First-principles data

NH2NH* on PhEt-covered Ru(10-15) (1.8 PhEt nm⁻²), 1.69 nm² cell, PhEt: ethylbenzene / optB88-vdW//rev-vdW-DF2 (remark: the same calculation in rev-vdW-DF2 missed its lab check on clean surfaces; the clean surface was searched harder than the layer; the clean surface's cell may differ in width) / change in adsorbate binding energy from the clean surface (positive = weakened, negative = strengthened): 0.33 eV
molybdenum monophosphide (MoP) (space group #187), vacancy-mediated Ga diffusion, on P's site, paired with a vacancy of P / r2SCAN (remark: this method missed its lab check) / activation energy of diffusion at a fixed vacancy concentration: 1.95 eV
clean GaN(10-10), reaction NH3(g) → NH2* + H* (dissociative adsorption; NH2 goes to the Sc atom and H to the N atom) at two bonded surface atoms (bare Sc and bare N), 1.32 nm² cell / transition-state theory on ωB97M-V//r²SCAN+rVV10 (remark: r2SCAN+rVV10 missed its lab check on barriers) / log10 of the rate coefficient in s⁻¹ for crossing the barrier out of the adsorbed state at 700 °C: 9.5 / log10 of the rate coefficient in s⁻¹ for crossing the barrier out of the adsorbed state at 900 °C: 10.1 / log10 of the rate coefficient in s⁻¹ for crossing the barrier out of the adsorbed state at 1100 °C: 10.6
gaseous Ir(acac)(chd), name: (acetylacetonato)(1,3-cyclohexadiene)iridium / G0W0@ωB97X-D3(BJ)//ωB97X-D3(BJ) (remark: not checked against measurements) / binding energy of occupied level 7, counted from the highest, with levels of like energy grouped: 11.4 eV / binding energy of occupied level 8, counted from the highest, with levels of like energy grouped: 12.0 eV / binding energy of occupied level 9, counted from the highest, with levels of like energy grouped: 12.5 eV / binding energy of occupied level 10, counted from the highest, with levels of like energy grouped: 12.5 eV / binding energy of occupied level 11, counted from the highest, with levels of like energy grouped: 13.1 eV / binding energy of occupied level 12, counted from the highest, with levels of like energy grouped: 13.7 eV